Relaxed structures from a DFT study of Ru substituting for Ni at the (111) twin boundary in MnP-type NiSi

They can include metastable forms and reference structures, such as a clean host or a free molecule. Learned potentials proposed many of the starting structures, and made any amorphous part.

A slab (Ni119RuSi120), relaxed in r2SCAN with the first 42 atoms held:
240
Lattice="10.3848 6.2326 0 -7.9396 6.2326 0 0 0 37.08" pbc="T T F"
Si -6.46 6.604 17.323
Si -0.352 6.603 17.323
Si 5.756 6.603 17.323
Ni -4.723 5.061 17.432
Ni 1.385 5.062 17.432
Ni 7.494 5.061 17.432
Si -2.501 4.282 17.643
Si 3.607 4.282 17.643
Si 1.776 10.515 17.643
Ni 2.162 2.571 17.686
Si -0.055 3.265 17.675
Ni 0.33 8.804 17.686
Ni 6.438 8.804 17.686
Si -1.886 9.498 17.675
Si 4.222 9.498 17.675
Si -4.05 7.264 17.844
Si 2.059 7.263 17.844
Si 8.167 7.263 17.844
Ni 0.085 1.333 18.978
Ni -0.811 5.036 18.977
Ni 5.298 5.035 18.977
Ni -1.746 7.565 18.978
Ni 4.362 7.565 18.978
Ni 3.466 11.268 18.977
Si -4.04 7.27 20.108
Si 2.068 7.269 20.108
Si 8.176 7.269 20.108
Ni 2.168 2.575 20.275
Si -0.048 3.268 20.272
Si -2.494 4.283 20.309
Si 3.614 4.283 20.309
Ni 0.337 8.808 20.275
Ni 6.445 8.808 20.275
Si -1.879 9.5 20.272
Si 4.229 9.5 20.272
Si 1.783 10.516 20.309
Ni -4.713 5.064 20.511
Ni 1.395 5.064 20.511
Ni 7.504 5.064 20.511
Si -6.449 6.605 20.629
Si -0.341 6.605 20.629
Si 5.767 6.605 20.629
Ni 3.217 7.273 6.442
Ni -0.983 1.009 6.49
Ni -2.787 7.23 6.505
Ru 4.449 4.943 6.616
Ni 2.571 11.152 6.845
Ni -1.686 4.9 6.859
Si -5.633 5.244 7.172
Si 0.501 5.259 7.199
Si 6.617 5.277 7.221
Si 4.284 2.826 7.425
Si 0.707 1.917 7.521
Si -1.807 2.81 7.478
Si 4.963 8.109 7.49
Si -1.109 8.158 7.54
Si 2.469 9.063 7.481
Ni -3.98 3.63 7.597
Ni 2.118 3.644 7.616
Ni 0.317 9.89 7.61
Ni -5.074 7.368 7.852
Ni 1.05 7.369 7.886
Ni 7.14 7.377 7.881
Si -3.36 5.8 8.044
Si 2.827 5.811 8.03
Si 8.882 5.829 8.062
Ni -7.141 6.21 8.809
Ni -1.042 6.217 8.801
Ni 5.085 6.19 8.836
Ni -0.155 3.708 8.911
Ni 5.952 3.701 8.882
Ni 4.129 9.93 8.901
Si -4.025 4.022 9.783
Si 2.076 4.027 9.792
Si 0.251 10.253 9.795
Ni -2.254 2.538 9.921
Ni 3.848 2.536 9.907
Ni 2.021 8.767 9.923
Si 0.004 1.757 10.11
Si -5.473 6.993 10.106
Si 0.623 6.99 10.118
Si 6.742 7.003 10.127
Si -1.834 7.996 10.099
Si 4.283 7.979 10.099
Ni -3.241 6.219 10.305
Ni 2.859 6.219 10.302
Ni 8.981 6.218 10.317
Si -1.518 4.675 10.481
Si 4.576 4.66 10.485
Si 2.762 10.898 10.478
Ni -5.396 4.996 11.273
Ni 0.713 4.996 11.285
Ni 6.811 5.001 11.265
Ni 1.687 2.501 11.531
Ni -0.146 8.735 11.53
Ni 5.964 8.739 11.529
Si -2.162 2.815 12.211
Si 3.942 2.813 12.204
Si 2.112 9.048 12.21
Ni -0.45 1.29 12.441
Ni -2.281 7.527 12.433
Ni 3.827 7.529 12.434
Si -3.678 5.758 12.596
Si 2.433 5.761 12.598
Si 8.531 5.754 12.598
Si -6.141 6.747 12.666
Si -0.032 6.75 12.673
Si 6.071 6.752 12.671
Ni -1.431 4.986 12.789
Ni 4.676 4.983 12.79
Ni 2.843 11.218 12.788
Si 0.276 3.452 13.024
Si -1.552 9.69 13.017
Si 4.553 9.69 13.021
Ni -3.564 3.759 13.736
Ni 2.544 3.759 13.734
Ni 0.715 9.989 13.74
Ni -4.413 7.506 13.986
Ni 1.698 7.506 13.992
Ni 7.803 7.505 13.99
Si -0.324 1.557 14.73
Si -2.157 7.789 14.726
Si 3.954 7.79 14.727
Ni -6.545 6.265 14.978
Ni -0.438 6.264 14.98
Ni 5.672 6.263 14.98
Si -1.846 4.518 15.083
Si 4.261 4.518 15.083
Si 2.432 10.752 15.085
Si -4.311 5.504 15.17
Si 1.797 5.503 15.171
Si 7.906 5.502 15.171
Ni 0.402 3.721 15.307
Ni -1.43 9.953 15.304
Ni 4.68 9.955 15.305
Si 2.116 2.201 15.479
Si 0.282 8.432 15.481
Si 6.391 8.433 15.48
Ni -1.719 2.547 16.218
Ni -3.548 8.78 16.218
Ni 2.56 8.78 16.219
Ni -2.575 6.266 16.494
Ni 3.533 6.267 16.493
Ni 9.642 6.267 16.494
Ni -2.561 6.27 21.452
Ni 3.547 6.27 21.452
Ni 9.655 6.27 21.452
Ni -1.708 2.551 21.734
Ni -3.54 8.784 21.735
Ni 2.568 8.784 21.734
Si 2.126 2.2 22.477
Si 0.295 8.433 22.477
Si 6.403 8.433 22.477
Ni 0.416 3.722 22.635
Ni -1.415 9.954 22.635
Ni 4.693 9.954 22.635
Si -4.301 5.506 22.773
Si 1.807 5.506 22.773
Si 7.915 5.506 22.773
Si -1.834 4.523 22.872
Si 4.274 4.523 22.872
Si 2.443 10.755 22.872
Ni -6.537 6.267 22.98
Ni -0.428 6.267 22.98
Ni 5.68 6.267 22.98
Si -0.313 1.56 23.218
Si -2.145 7.793 23.218
Si 3.963 7.793 23.218
Ni -4.4 7.505 23.962
Ni 1.708 7.505 23.962
Ni 7.816 7.505 23.962
Ni -3.553 3.762 24.212
Ni 2.555 3.762 24.212
Ni 0.723 9.995 24.212
Si 0.294 3.451 24.925
Si -1.538 9.684 24.925
Si 4.57 9.684 24.925
Ni -1.42 4.989 25.173
Ni 4.688 4.989 25.174
Ni 2.856 11.222 25.174
Si -3.665 5.759 25.343
Si 2.443 5.759 25.343
Si 8.551 5.759 25.343
Si -6.116 6.743 25.294
Si -0.008 6.743 25.294
Si 6.1 6.743 25.294
Ni -0.426 1.291 25.509
Ni -2.258 7.524 25.509
Ni 3.85 7.524 25.509
Si -2.149 2.816 25.725
Si 3.959 2.816 25.724
Si 2.128 9.049 25.725
Ni 1.704 2.498 26.436
Ni -0.128 8.731 26.436
Ni 5.98 8.731 26.436
Ni -5.372 4.979 26.665
Ni 0.736 4.979 26.665
Ni 6.845 4.979 26.665
Si -1.509 4.682 27.482
Si 4.599 4.682 27.483
Si 2.768 10.914 27.483
Ni -3.219 6.213 27.621
Ni 2.889 6.213 27.621
Ni 8.997 6.213 27.621
Si 0.027 1.731 27.833
Si -1.805 7.963 27.833
Si 4.303 7.963 27.833
Si -5.481 6.953 27.87
Si 0.628 6.953 27.87
Si 6.736 6.953 27.87
Ni -2.248 2.501 27.988
Ni 3.86 2.5 27.988
Ni 2.029 8.733 27.988
Si -3.961 4.055 28.175
Si 2.147 4.055 28.175
Si 0.316 10.288 28.175
Ni -0.114 3.717 28.955
Ni 5.994 3.717 28.955
Ni 4.163 9.949 28.955
Ni -7.193 6.204 29.253
Ni -1.085 6.204 29.253
Ni 5.023 6.204 29.253
Si -3.231 5.89 30.009
Si 2.877 5.889 30.008
Si 8.985 5.889 30.008
Ni -5.092 7.36 30.098
Ni 1.016 7.36 30.098
Ni 7.124 7.36 30.098
Si -1.773 2.761 30.349
Si 4.336 2.761 30.349
Ni -3.915 3.618 30.341
Ni 2.194 3.618 30.341
Si 2.504 8.994 30.349
Ni 0.362 9.851 30.341
Si 0.611 1.976 30.395
Si -1.221 8.208 30.395
Si 4.888 8.208 30.395
Si -5.515 5.212 30.601
Si 0.593 5.212 30.601
Si 6.702 5.212 30.601

A slab (Ni119RuSi120), relaxed in r2SCAN with the first 42 atoms held:
240
Lattice="10.3848 6.2326 0 -7.9396 6.2326 0 0 0 37.08" pbc="T T F"
Si -6.46 6.604 17.323
Si -0.352 6.603 17.323
Si 5.756 6.603 17.323
Ni -4.723 5.061 17.432
Ni 1.385 5.062 17.432
Ni 7.494 5.061 17.432
Si -2.501 4.282 17.643
Si 3.607 4.282 17.643
Si 1.776 10.515 17.643
Ni 2.162 2.571 17.686
Si -0.055 3.265 17.675
Ni 0.33 8.804 17.686
Ni 6.438 8.804 17.686
Si -1.886 9.498 17.675
Si 4.222 9.498 17.675
Si -4.05 7.264 17.844
Si 2.059 7.263 17.844
Si 8.167 7.263 17.844
Ni 0.085 1.333 18.978
Ni -0.811 5.036 18.977
Ni 5.298 5.035 18.977
Ni -1.746 7.565 18.978
Ni 4.362 7.565 18.978
Ni 3.466 11.268 18.977
Si -4.04 7.27 20.108
Si 2.068 7.269 20.108
Si 8.176 7.269 20.108
Ni 2.168 2.575 20.275
Si -0.048 3.268 20.272
Si -2.494 4.283 20.309
Si 3.614 4.283 20.309
Ni 0.337 8.808 20.275
Ni 6.445 8.808 20.275
Si -1.879 9.5 20.272
Si 4.229 9.5 20.272
Si 1.783 10.516 20.309
Ni -4.713 5.064 20.511
Ni 1.395 5.064 20.511
Ni 7.504 5.064 20.511
Si -6.449 6.605 20.629
Si -0.341 6.605 20.629
Si 5.767 6.605 20.629
Ni -0.953 0.996 6.498
Ni -2.784 7.229 6.498
Ni 3.324 7.229 6.498
Ni -1.694 4.896 6.861
Ni 4.414 4.896 6.861
Ni 2.582 11.128 6.861
Si -5.624 5.25 7.185
Si 0.485 5.251 7.185
Si 6.593 5.251 7.185
Si 0.723 1.93 7.529
Si -1.785 2.799 7.473
Si 4.323 2.799 7.473
Si -1.108 8.162 7.529
Si 5 8.162 7.529
Si 2.492 9.032 7.473
Ni -3.945 3.646 7.61
Ni 2.163 3.646 7.61
Ni 0.332 9.879 7.61
Ni -5.068 7.366 7.869
Ni 1.041 7.366 7.869
Ni 7.149 7.366 7.869
Si -3.349 5.814 8.052
Si 2.759 5.814 8.052
Si 8.867 5.814 8.052
Ni -7.146 6.214 8.806
Ni -1.038 6.214 8.806
Ni 5.07 6.214 8.806
Ni -0.134 3.709 8.915
Ni 5.975 3.709 8.915
Ni 4.143 9.942 8.915
Si -4.013 4.024 9.794
Si 2.096 4.024 9.794
Si 0.264 10.257 9.794
Ni -2.251 2.534 9.916
Ni 3.858 2.534 9.916
Ni 2.026 8.766 9.917
Si 0.008 1.754 10.109
Si -5.472 6.987 10.11
Si 0.636 6.987 10.11
Si 6.744 6.987 10.11
Si -1.823 7.987 10.109
Si 4.285 7.987 10.109
Ni -3.233 6.217 10.315
Ni 2.876 6.217 10.315
Ni 8.984 6.217 10.315
Si -1.509 4.67 10.481
Si 4.599 4.67 10.481
Si 2.768 10.902 10.481
Ni -5.387 4.993 11.281
Ni 0.722 4.993 11.281
Ni 6.83 4.993 11.281
Ni 1.696 2.498 11.53
Ni -0.135 8.731 11.53
Ni 5.972 8.731 11.53
Si -2.155 2.813 12.207
Si 3.953 2.813 12.207
Si 2.122 9.045 12.207
Ni -0.44 1.29 12.439
Ni -2.271 7.523 12.439
Ni 3.837 7.523 12.439
Si -3.671 5.757 12.604
Si 2.437 5.757 12.604
Si 8.546 5.757 12.604
Si -6.132 6.746 12.669
Si -0.024 6.745 12.669
Si 6.084 6.745 12.669
Ni -1.424 4.981 12.791
Ni 4.685 4.982 12.791
Ni 2.853 11.214 12.791
Si 0.285 3.451 13.023
Si -1.546 9.684 13.023
Si 4.562 9.683 13.023
Ni -3.557 3.757 13.736
Ni 2.552 3.757 13.736
Ni 0.72 9.99 13.736
Ni -4.407 7.506 13.99
Ni 1.701 7.506 13.99
Ni 7.809 7.506 13.99
Si -0.32 1.556 14.73
Si -2.152 7.789 14.73
Si 3.956 7.789 14.73
Ni -6.542 6.263 14.98
Ni -0.434 6.263 14.98
Ni 5.674 6.263 14.98
Si -1.843 4.518 15.085
Si 4.265 4.518 15.085
Si 2.434 10.751 15.085
Si -4.307 5.502 15.171
Si 1.801 5.502 15.17
Si 7.909 5.502 15.171
Ni 0.406 3.721 15.307
Ni -1.425 9.954 15.307
Ni 4.683 9.953 15.307
Si 2.118 2.2 15.479
Si 0.287 8.432 15.48
Si 6.395 8.432 15.48
Ni -1.716 2.547 16.219
Ni -3.547 8.78 16.219
Ni 2.561 8.779 16.219
Ni -2.573 6.267 16.495
Ni 3.535 6.266 16.495
Ni 9.644 6.267 16.495
Ni 3.548 6.272 21.447
Ni 9.657 6.27 21.45
Ni -2.561 6.271 21.455
Ni -1.707 2.553 21.735
Ni -3.536 8.783 21.736
Ni 2.57 8.782 21.735
Si 2.127 2.203 22.476
Si 0.296 8.429 22.479
Si 6.406 8.427 22.474
Ni 0.416 3.725 22.638
Ni -1.409 9.952 22.636
Ni 4.698 9.951 22.628
Si -4.3 5.504 22.771
Si 1.807 5.509 22.771
Si 7.92 5.503 22.773
Si -1.829 4.526 22.875
Si 4.279 4.527 22.862
Si 2.448 10.754 22.869
Ni -6.534 6.265 22.975
Ni -0.429 6.27 22.984
Ni 5.686 6.266 22.975
Si -0.305 1.563 23.215
Si -2.146 7.793 23.234
Si 3.967 7.789 23.215
Ni -4.398 7.505 23.956
Ni 1.711 7.503 23.965
Ni 7.83 7.506 23.954
Ni -3.546 3.755 24.206
Ni 2.56 3.768 24.203
Ni 0.732 9.992 24.209
Si 0.3 3.451 24.932
Si -1.525 9.686 24.927
Si 4.576 9.676 24.915
Ni -1.42 4.987 25.183
Ni 4.702 5.003 25.159
Ni 2.861 11.212 25.169
Si -3.671 5.753 25.332
Si 2.456 5.758 25.345
Si 8.566 5.758 25.338
Si -6.108 6.729 25.292
Si -0.011 6.744 25.297
Si 6.117 6.744 25.283
Ni -0.409 1.285 25.508
Ni -2.269 7.533 25.536
Ni 3.861 7.524 25.502
Si -2.14 2.806 25.725
Si 3.963 2.84 25.699
Si 2.135 9.042 25.727
Ni 1.691 2.479 26.435
Ni -0.115 8.729 26.439
Ni 5.992 8.721 26.425
Ni -5.369 4.954 26.656
Ni 0.749 4.985 26.667
Ni 6.857 4.981 26.656
Si -1.477 4.644 27.483
Si 4.63 4.699 27.486
Si 2.771 10.908 27.485
Ni -3.164 6.141 27.593
Ni 2.906 6.235 27.613
Ni 8.999 6.206 27.617
Si 0.035 1.706 27.842
Si 4.32 7.973 27.83
Si -5.48 6.889 27.891
Si 6.746 6.949 27.864
Si 0.651 6.955 27.878
Si -1.753 7.931 27.863
Ni -2.23 2.478 27.993
Ru 3.898 2.466 28.023
Ni 2.044 8.735 27.995
Si -3.941 4.036 28.161
Si 2.167 4.088 28.165
Si 0.327 10.286 28.172
Ni -0.079 3.701 28.949
Ni 6.057 3.712 28.999
Ni 4.173 9.948 28.958
Ni 5.042 6.216 29.246
Ni -7.184 6.183 29.265
Ni -1.046 6.179 29.266
Si -3.227 5.905 29.975
Si 2.91 5.907 30.011
Si 9.005 5.88 30.013
Ni 1.038 7.352 30.12
Ni 7.147 7.361 30.093
Ni -5.105 7.315 30.183
Si -1.744 2.763 30.344
Ni -3.893 3.609 30.327
Ni 2.25 3.595 30.319
Ni 0.38 9.843 30.339
Si 0.633 1.968 30.396
Si 4.396 2.675 30.438
Si -1.179 8.184 30.428
Si 4.901 8.212 30.401
Si 2.519 8.995 30.36
Si -5.5 5.175 30.616
Si 0.657 5.189 30.579
Si 6.726 5.222 30.602

A slab (Ni119RuSi120), relaxed in r2SCAN with the first 42 atoms held:
240
Lattice="10.3848 6.2326 0 -7.9396 6.2326 0 0 0 37.08" pbc="T T F"
Si -6.46 6.604 17.323
Si -0.352 6.603 17.323
Si 5.756 6.603 17.323
Ni -4.723 5.061 17.432
Ni 1.385 5.062 17.432
Ni 7.494 5.061 17.432
Si -2.501 4.282 17.643
Si 3.607 4.282 17.643
Si 1.776 10.515 17.643
Ni 2.162 2.571 17.686
Si -0.055 3.265 17.675
Ni 0.33 8.804 17.686
Ni 6.438 8.804 17.686
Si -1.886 9.498 17.675
Si 4.222 9.498 17.675
Si -4.05 7.264 17.844
Si 2.059 7.263 17.844
Si 8.167 7.263 17.844
Ni 0.085 1.333 18.978
Ni -0.811 5.036 18.977
Ni 5.298 5.035 18.977
Ni -1.746 7.565 18.978
Ni 4.362 7.565 18.978
Ni 3.466 11.268 18.977
Si -4.04 7.27 20.108
Si 2.068 7.269 20.108
Si 8.176 7.269 20.108
Ni 2.168 2.575 20.275
Si -0.048 3.268 20.272
Si -2.494 4.283 20.309
Si 3.614 4.283 20.309
Ni 0.337 8.808 20.275
Ni 6.445 8.808 20.275
Si -1.879 9.5 20.272
Si 4.229 9.5 20.272
Si 1.783 10.516 20.309
Ni -4.713 5.064 20.511
Ni 1.395 5.064 20.511
Ni 7.504 5.064 20.511
Si -6.449 6.605 20.629
Si -0.341 6.605 20.629
Si 5.767 6.605 20.629
Ni -1.003 0.952 6.436
Ni -2.762 7.231 6.506
Ni 3.299 7.251 6.471
Ni 4.413 4.904 6.839
Ni 2.574 11.185 6.85
Ni -1.709 4.87 6.859
Si -5.626 5.233 7.189
Si 6.589 5.246 7.179
Si 0.479 5.338 7.174
Si 0.71 1.865 7.502
Si -1.825 2.753 7.454
Si 4.317 2.803 7.464
Ni 2.184 3.657 7.522
Si -1.118 8.222 7.532
Si 4.965 8.164 7.539
Si 2.499 9.076 7.451
Ni -3.963 3.638 7.602
Ni 0.339 9.917 7.606
Ni 7.113 7.36 7.844
Ni -5.072 7.358 7.855
Ni 1.046 7.416 7.856
Si -3.358 5.808 8.037
Si 2.763 5.825 8.024
Si 8.863 5.852 8.082
Ni -7.13 6.172 8.832
Ni 5.063 6.213 8.8
Ni -1.077 6.288 8.77
Ru -0.154 3.715 8.859
Ni 5.962 3.744 8.92
Ni 4.139 9.936 8.929
Si 2.107 4.017 9.742
Si -4.025 4.036 9.787
Si 0.251 10.256 9.796
Ni -2.303 2.529 9.939
Ni 3.864 2.536 9.928
Ni 2.01 8.766 9.91
Si 0.018 1.722 10.107
Si -5.466 6.992 10.107
Si 0.618 6.978 10.09
Si 6.738 6.976 10.101
Si -1.832 8.009 10.102
Si 4.271 7.978 10.108
Ni -3.244 6.224 10.315
Ni 2.861 6.218 10.292
Ni 8.986 6.207 10.337
Si -1.528 4.693 10.48
Si 4.58 4.678 10.486
Si 2.76 10.884 10.496
Ni -5.397 4.995 11.277
Ni 0.735 4.989 11.274
Ni 6.82 4.997 11.281
Ni 1.703 2.499 11.529
Ni -0.139 8.727 11.53
Ni 5.97 8.733 11.519
Si -2.163 2.809 12.216
Si 3.951 2.815 12.213
Si 2.115 9.035 12.206
Ni -0.444 1.288 12.44
Ni -2.274 7.523 12.436
Ni 3.834 7.517 12.435
Si -3.68 5.757 12.603
Si 2.437 5.751 12.589
Si 8.537 5.755 12.612
Si -6.141 6.746 12.669
Si -0.021 6.735 12.657
Si 6.079 6.747 12.672
Ni -1.433 4.984 12.784
Ni 4.682 4.98 12.795
Ni 2.848 11.21 12.795
Si 0.28 3.451 13.015
Si -1.545 9.683 13.025
Si 4.56 9.68 13.016
Ni -3.563 3.756 13.741
Ni 2.548 3.759 13.737
Ni 0.719 9.986 13.742
Ni -4.414 7.507 13.986
Ni 1.697 7.499 13.986
Ni 7.805 7.505 13.997
Si -0.323 1.559 14.728
Si -2.158 7.788 14.729
Si 3.954 7.789 14.726
Ni -6.545 6.264 14.982
Ni -0.437 6.266 14.972
Ni 5.671 6.263 14.982
Si -1.845 4.521 15.082
Si 4.263 4.517 15.086
Si 2.431 10.752 15.086
Si -4.312 5.504 15.171
Si 1.797 5.501 15.167
Si 7.905 5.5 15.173
Ni 0.402 3.722 15.302
Ni -1.427 9.951 15.31
Ni 4.678 9.953 15.303
Si 2.114 2.202 15.478
Si 0.285 8.429 15.479
Si 6.389 8.432 15.482
Ni -1.719 2.548 16.218
Ni -3.55 8.779 16.219
Ni 2.56 8.779 16.217
Ni -2.574 6.267 16.495
Ni 3.532 6.267 16.491
Ni 9.642 6.268 16.493
Ni -2.561 6.27 21.452
Ni 3.547 6.269 21.451
Ni 9.656 6.269 21.451
Ni -1.707 2.551 21.734
Ni -3.539 8.784 21.735
Ni 2.569 8.784 21.734
Si 2.127 2.199 22.477
Si 0.296 8.432 22.477
Si 6.404 8.432 22.477
Ni 0.417 3.721 22.635
Ni -1.414 9.953 22.635
Ni 4.694 9.953 22.635
Si -4.301 5.505 22.773
Si 1.808 5.505 22.773
Si 7.916 5.506 22.773
Si -1.833 4.522 22.871
Si 4.276 4.523 22.871
Si 2.444 10.755 22.871
Ni -6.536 6.266 22.979
Ni -0.427 6.266 22.979
Ni 5.681 6.266 22.979
Si -0.312 1.559 23.218
Si -2.144 7.792 23.218
Si 3.964 7.792 23.218
Ni -4.398 7.504 23.962
Ni 1.71 7.504 23.962
Ni 7.818 7.504 23.962
Ni -3.552 3.761 24.212
Ni 2.557 3.761 24.211
Ni 0.725 9.994 24.211
Si 0.296 3.45 24.924
Si -1.536 9.683 24.924
Si 4.572 9.683 24.924
Ni -1.418 4.988 25.172
Ni 4.69 4.988 25.173
Ni 2.858 11.22 25.173
Si -3.663 5.758 25.343
Si 2.445 5.758 25.342
Si 8.553 5.758 25.342
Si -6.114 6.742 25.294
Si -0.006 6.742 25.294
Si 6.102 6.742 25.294
Ni -0.424 1.29 25.508
Ni -2.256 7.522 25.508
Ni 3.853 7.522 25.508
Si -2.147 2.815 25.723
Si 3.961 2.815 25.723
Si 2.13 9.048 25.723
Ni 1.706 2.497 26.435
Ni -0.126 8.73 26.435
Ni 5.983 8.73 26.435
Ni -5.369 4.977 26.664
Ni 0.739 4.977 26.664
Ni 6.847 4.977 26.664
Si -1.506 4.68 27.481
Si 4.602 4.68 27.482
Si 2.771 10.913 27.481
Ni -3.216 6.212 27.62
Ni 2.892 6.212 27.62
Ni 9 6.212 27.62
Si 0.029 1.729 27.832
Si -1.802 7.961 27.832
Si 4.306 7.961 27.832
Si -5.478 6.951 27.869
Si 0.63 6.951 27.869
Si 6.738 6.951 27.869
Ni -2.245 2.499 27.987
Ni 3.863 2.499 27.987
Ni 2.031 8.732 27.987
Si -3.958 4.054 28.174
Si 2.15 4.054 28.174
Si 0.319 10.286 28.174
Ni -0.111 3.715 28.953
Ni 5.997 3.715 28.954
Ni 4.166 9.948 28.953
Ni -7.19 6.202 29.251
Ni -1.082 6.202 29.251
Ni 5.026 6.202 29.252
Si -3.227 5.888 30.007
Si 2.88 5.887 30.007
Si 8.989 5.887 30.007
Ni -5.089 7.358 30.096
Ni 1.019 7.358 30.096
Ni 7.127 7.358 30.096
Si -1.769 2.759 30.348
Si 4.339 2.759 30.348
Ni -3.911 3.616 30.34
Ni 2.197 3.616 30.339
Si 2.507 8.992 30.348
Ni 0.365 9.848 30.339
Si 0.614 1.974 30.393
Si -1.218 8.206 30.393
Si 4.891 8.206 30.393
Si -5.511 5.21 30.599
Si 0.597 5.21 30.599
Si 6.705 5.21 30.599
